Simulation summary

monoclinic SnGeBi3SbTe8 in Cm was studied in PET-MAD-S 1.6 (machine-learned potential) (remark: doubtful: it includes the strain energy of another functional's geometry), where its energy relative to the composition-weighted average of SnGeBi4Te8 and SnGeSb4Te8 in their Cm forms equals 0.479 meV atom⁻¹.